Calculated properties

| formula | system | method | remark | result |
|---|---|---|---|---|
| amorphous HfO$_{2}$ film surface with an areal OH density of 6.7/nm² | tris(cyclopentadienyl)lanthanum adsorbed, 1.19 nm² cell | transition-state theory on ωB97M-V//r2SCAN+rVV10 | not checked against measurements; one patch of a glass that a learned potential made | Arrhenius activation energy E$_{a}$,des for desorption of the intact molecule, T = 250 °C 1.64 eV; log10(k$_{des}$/s⁻¹) for molecular desorption at 150 °C -0.9; log10(k$_{des}$/s⁻¹) for molecular desorption at 250 °C 2.8; log10(k$_{des}$/s⁻¹) for molecular desorption at 350 °C 5.4; log10(k$_{des}$/s⁻¹) for molecular desorption at 450 °C 7.2 |
| Ru (0001), bare | RuO4 adsorbed on a full inhibitor layer of (dimethylamino)dimethyl(octyl)silane (bound by SiMe2(nOct)(NMe2) → SiC12H28N* + ½ H2; 1.9 per nm²), 1.57 nm² cell | transition-state theory on rev-vdW-DF2//r2SCAN+rVV10 | not checked against measurements; the adsorbed precursor is ionized, so this holds only at about one per cell; the inhibitors move aside, over an unknown barrier; with estimated vibrations | Arrhenius activation energy E$_{a}$,des for desorption of the intact molecule, T = 250 °C 0.80 eV; log10(k$_{des}$/s⁻¹) for molecular desorption at 150 °C 5.8; log10(k$_{des}$/s⁻¹) for molecular desorption at 250 °C 7.7; log10(k$_{des}$/s⁻¹) for molecular desorption at 350 °C 8.9 |